Calculated properties

| Crystal | Symmetry | Method | Result |
|---|---|---|---|
| Ag<sub>2</sub>HfTe<sub>3</sub> | P2<sub>1</sub>/m, no. 11 | r2SCAN+rVV10 | average Bader volume of Ag 20.7 Å3; average Bader volume of Hf 15.3 Å3; average Bader volume of Te 38.0 Å3 |
| La<sub>6</sub>TcCl<sub>10</sub> | P1, no. 1 | r2SCAN+rVV10 | average Bader volume of La 23.5 Å3; average Bader volume of Tc 34.0 Å3; average Bader volume of Cl 31.7 Å3 |
| Tl<sub>3</sub>InGa<sub>2</sub>I<sub>6</sub> | C2/m, no. 12 | r2SCAN+rVV10 | average Bader volume of Tl 33.5 Å3; average Bader volume of In 31.1 Å3; average Bader volume of Ga 25.2 Å3; average Bader volume of I 48.0 Å3 |
| Ge<sub>8</sub>Te<sub>7</sub>Se | R3m, no. 160 | r2SCAN+rVV10 | average Bader volume of Ge 20.8 Å3; average Bader volume of Te 33.3 Å3; average Bader volume of Se 28.7 Å3 |
| CuC<sub>5</sub>O<sub>2</sub>N<sub>2</sub>H<sub>3</sub>Br | Pmc2<sub>1</sub>, no. 26 | r2SCAN+rVV10 | average Bader volume of Cu 10.6 Å3; average Bader volume of C 8.2 Å3; average Bader volume of O 16.7 Å3; average Bader volume of N 13.0 Å3; average Bader volume of H 5.4 Å3; average Bader volume of Br 36.1 Å3 |
| K<sub>3</sub>La<sub>3</sub>SnS<sub>8</sub> | R-3m, no. 166 | r2SCAN+rVV10 | average Bader volume of K 21.7 Å3; average Bader volume of La 21.6 Å3; average Bader volume of Sn 15.4 Å3; average Bader volume of S 34.9 Å3 |
| ZnGaAlO<sub>4</sub> | Imma, no. 74 | r2SCAN meta-GGA | average Bader volume of Zn 10.4 Å3; average Bader volume of Ga 6.9 Å3; average Bader volume of Al 3.2 Å3; average Bader volume of O 12.1 Å3 |
| LaGe<sub>3</sub> | P6<sub>3</sub>/mmc, no. 194 | r2SCAN meta-GGA | average Bader volume of La 22.4 Å3; average Bader volume of Ge 21.9 Å3 |
| Tl<sub>3</sub>PaPu<sub>2</sub>Te<sub>6</sub> | C2/m, no. 12 | r2SCAN+rVV10 | average Bader volume of Tl 32.5 Å3; average Bader volume of Pa 23.8 Å3; average Bader volume of Pu 24.2 Å3; average Bader volume of Te 43.0 Å3 |
| Ag<sub>6</sub>NbF<sub>12</sub> | R-3, no. 148 | r2SCAN meta-GGA | average Bader volume of Ag 19.9 Å3; average Bader volume of Nb 8.6 Å3; average Bader volume of F 14.4 Å3 |
| GdNi<sub>4</sub>Si | Cmmm, no. 65 | r2SCAN meta-GGA | average Bader volume of Gd 15.7 Å3; average Bader volume of Ni 12.9 Å3; average Bader volume of Si 13.3 Å3 |
| HfTiB<sub>4</sub> | P6/mmm, no. 191 | r2SCAN meta-GGA | average Bader volume of Hf 11.4 Å3; average Bader volume of Ti 8.4 Å3; average Bader volume of B 8.9 Å3 |
| TiZnSn | Amm2, no. 38 | r2SCAN meta-GGA | average Bader volume of Ti 12.4 Å3; average Bader volume of Zn 16.6 Å3; average Bader volume of Sn 24.1 Å3 |
| BaScBi<sub>3</sub> | Pbcm, no. 57 | r2SCAN+rVV10 | average Bader volume of Ba 29.7 Å3; average Bader volume of Sc 12.9 Å3; average Bader volume of Bi 41.8 Å3 |
| Ba2Zn3Al2 | C2/m | r2SCAN meta-GGA | average Bader volume of Ba 28.2 Å3; average Bader volume of Zn 24.2 Å3; average Bader volume of Al 23.1 Å3 |
| C16H14F6N4O6S2Te2 | P-1 | r2SCAN+rVV10 | average Bader volume of C 8.9 Å3; average Bader volume of H 5.8 Å3; average Bader volume of O 17.7 Å3; average Bader volume of N 13.4 Å3; average Bader volume of Te 29.0 Å3; average Bader volume of S 4.8 Å3 |
| BaY<sub>2</sub>ZnS<sub>5</sub> | I4/mcm, no. 140 | r2SCAN meta-GGA | average Bader volume of Ba 25.5 Å3; average Bader volume of Y 14.4 Å3; average Bader volume of Zn 12.2 Å3; average Bader volume of S 26.8 Å3 |
| Na<sub>2</sub>In(CO<sub>3</sub>)(PO<sub>4</sub>) | P2<sub>1</sub>/m, no. 11 | r2SCAN meta-GGA | average Bader volume of Na 8.9 Å3; average Bader volume of In 11.9 Å3; average Bader volume of C 3.5 Å3; average Bader volume of P 2.8 Å3; average Bader volume of O 16.8 Å3 |
| V<sub>6</sub>C<sub>2</sub>N | P-3m1, no. 164 | r2SCAN meta-GGA | average Bader volume of V 10.7 Å3; average Bader volume of C 10.6 Å3; average Bader volume of N 9.9 Å3 |
| CaLaFeO<sub>4</sub> | C222<sub>1</sub>, no. 20 | r2SCAN+U | average Bader volume of Ca 12.2 Å3; average Bader volume of La 18.1 Å3; average Bader volume of Fe 7.1 Å3; average Bader volume of O 13.5 Å3 |
| MgAu<sub>4</sub>Zn<sub>2</sub>Al | R-3m, no. 166 | r2SCAN meta-GGA | average Bader volume of Mg 5.5 Å3; average Bader volume of Au 23.2 Å3; average Bader volume of Zn 12.1 Å3; average Bader volume of Al 6.6 Å3 |
| Zn<sub>2</sub>CrF<sub>6</sub> | P2<sub>1</sub>/c, no. 14 | r2SCAN+U | average Bader volume of Zn 8.9 Å3; average Bader volume of Cr 10.6 Å3; average Bader volume of F 14.1 Å3 |
| Ac<sub>3</sub>Al<sub>5</sub>SnO<sub>14</sub> | P321, no. 150 | r2SCAN meta-GGA | average Bader volume of Al 3.5 Å3; average Bader volume of Ac 21.7 Å3; average Bader volume of Sn 9.6 Å3; average Bader volume of O 15.3 Å3 |
| Sc3CuAl | Cmcm | r2SCAN meta-GGA | average Bader volume of Sc 14.6 Å3; average Bader volume of Cu 24.2 Å3; average Bader volume of Al 28.8 Å3 |